Ta2O5 (space group Cmmm), Y substituting for Ta, 1 in 8 by DFT-PBEsol (remark: doubtful) -> substitution energy 3.12 eV
PbBrI (space group Pnma, No. 62) by DFT-r2SCAN -> calculated Eg (direct) 3.118 eV
Y3MoC3 (space group Cmcm), neutral Y vacancy (site 1 of 2), 28-atom cell, from the pure elements by r²SCAN+SOC (remark: doubtful: it includes the strain energy of another functional's geometry) -> formation enthalpy 4.26 eV
Pt7Cu (space group Fm-3m, No. 225), Ir incorporated on the Pt sublattice (Ir(Pt)) (next to 12 Pt), substituted fraction x = 1/28 by DFT-HSE06 -> N(E) within ~0.4 eV of EF 0.835 states/eV per atom